Calculated properties

OFR2 gives Y2Cu2Se (P-6m2, #187) an average DOS within approximately ±0.2 eV of the Fermi level of 0.575 states/eV per atom.